compound	symmetry	method	remark	result
CsPmTiSe₄ (cesium promethium titanium selenide)	P2₁/m, #11	r²SCAN+rVV10	-	average electron effective mass 2.10 m_e
AlHgITe	P3m1, #156	r2SCAN	-	r2SCAN E_g w/o SOC 2.23 eV
La4YSe7	Cm	r²SCAN+rVV10	-	formation enthalpy -2.29 eV/atom
Ba₈Au₂S (barium gold sulfide)	C2/m, #12	r2SCAN	-	first-neighbor distance r(Ba–S) 3.11 Å; first-neighbor distance r(Ba–Au) 3.26 Å
BCl₂Hf₂	R3̄m, #166	r²SCAN+rVV10	-	Hf 5d projected DOS at the Fermi level (states/eV per Hf atom) 0.40; B 2p projected DOS at the Fermi level (states/eV per B atom) 0.11; Cl 3p projected DOS at the Fermi level (states/eV per Cl atom) 0.045
C16H13BrO2	P21	r²SCAN+rVV10 shifted to the HSE06 gap	-	long-wavelength refractive index 1.89; ε_inf 3.56; refractive index at a wavelength of 589 nm 2.00; Δn (long-wavelength limit) 0.550; birefringence value (Δn) at λ = 589 nm 0.744; direct absorption edge (α = 1 μm⁻¹) 3.46 eV
C₁₀H₈Cl₃N₃OS	P1̄, #2	r²SCAN+rVV10	-	hydrostatic pressure coefficient of the energy gap -104 meV/GPa; calculated ∂E_g/∂(ln V) 1.28 eV; calculated direct-gap volume deformation potential a_V 1.29 eV; K 12.3 GPa
Mg₂Rh₂Zn₃ intermetallic	C2/m, #12	r2SCAN	-	average Bader charge of Mg 1.55 e; average Bader charge of Rh -1.57 e; average Bader charge of Zn 0.01 e
Na2WF7	C2/c	r²SCAN+U	-	hull distance 27 meV atom⁻¹; volumetric mass density 4.60 g/cm3
Mg₂Pt₉In intermetallic	P4/mmm, #123	r2SCAN	-	plasma energy 5.03 eV; Fermi velocity v_F (rms) 4.33 ×10⁵ m/s; product of resistivity and mean free path 9.44 ×10⁻¹⁶ Ω m²; minimum plasma energy ħω_p 4.10 eV; largest intraband plasma frequency 5.44 eV; ρλ product along the best axis 8.12 ×10⁻¹⁶ Ω m²
AsCsH₂O₃S	Cm, #8	r2SCAN	-	first-neighbor distance r(H–O) 1.01 Å; first-neighbor distance r(As–O) 1.68 Å; first-neighbor distance r(As–S) 2.09 Å; first-neighbor distance r(Cs–O) 3.19 Å
AsGeNi	Pmn2₁, #31	r2SCAN	-	shear modulus 74.4 GPa; Young's modulus E 185 GPa; Poisson coefficient 0.25; volumetric mass density 7.30 g/cm3; K 118 GPa; universal anisotropy index A^U 1.4
BrIInRb	P4/mmm, #123	r²SCAN+rVV10	-	V_zz(Br) -7.36 ×10²¹ V/m²; EFG asymmetry (Br) 0.00; absolute value of the nuclear quadrupole coupling constant of bromine 54.9 MHz; highest NQR transition frequency for Br 27.5 MHz
Co₂Pd₆Cu intermetallic	P6̄m2, #187	r2SCAN	-	plasma energy 5.52 eV; Fermi velocity v_F (rms) 4.47 ×10⁵ m/s; product of resistivity and mean free path 8.31 ×10⁻¹⁶ Ω m²; minimum plasma energy ħω_p 2.50 eV; largest intraband plasma frequency 6.52 eV; ρλ product along the best axis 5.93 ×10⁻¹⁶ Ω m²
La₃Sc₂Ag₃ intermetallic	Immm, #71	r2SCAN	-	first-neighbor distance r(Sc–Ag) 2.87 Å; first-neighbor distance r(La–Ag) 3.26 Å
Ir2Al8Ge	C2/m	r2SCAN	-	imaginary part of the dielectric constant due to interband transitions at 3 eV 28; imaginary part of the dielectric constant due to interband transitions at 5 eV 11
La₈IrAg₂ intermetallic	C2/m, #12	r2SCAN	-	bandwidth of hyperbolic dispersion 0.00 eV; average interband ε₂ between 800 and 2500 nm 53
TlAgSbTe3	P21/m	r²SCAN+rVV10	-	number of electrons in occupied 6s states per Tl atom 1.9; centre of gravity of the occupied Tl 6s states with respect to the Fermi energy -4.86 eV; number of electrons in occupied 6p states per Tl atom 1.2; number of electrons in occupied 4d states per Ag atom 9.8; centre of gravity of the occupied Ag 4d states with respect to the Fermi energy -4.14 eV; number of electrons in occupied 5s states per Sb atom 1.8
Ta2VTe6	C2/m	r²SCAN+rVV10	-	number of electrons in occupied 5p states per Te atom 4.3; centre of gravity of the occupied Te 5p states with respect to the Fermi energy -2.94 eV
Pb2MgReO6	Fm-3m	r2SCAN	-	first-neighbor distance r(Re–O) 1.91 Å; first-neighbor distance r(Mg–O) 2.06 Å; first-neighbor distance r(Pb–O) 2.81 Å
Er2PoS2	Immm	r²SCAN+rVV10	-	electron effective mass m_e* along the c direction 0.44 m_e; effective mass of electrons along the crystallographic a axis 0.75 m_e; electron effective mass along b 0.92 m_e
Sc3NiIn5	P-62m	r2SCAN	-	imaginary part of the dielectric constant due to interband transitions at 3 eV 19; imaginary part of the dielectric constant due to interband transitions at 5 eV 9.8
BrMoO₄Tb	P1̄, #2	r²SCAN shifted to the HSE06 gap	4f levels left out	direct absorption edge (α = 1 μm⁻¹) 3.92 eV; calculated offset of the absorption onset above the band gap 1.10 eV; direct absorption edge (α = 10 μm⁻¹) 4.40 eV; direct absorption coefficient at 589 nm 0.00 per μm; maximum theoretical PV efficiency for a 0.5-micrometer-thick absorber (direct absorption only) 0.6 %
Pt5InP	P4/mmm	HSE06	-	calculated band gap with SOC 0.00 eV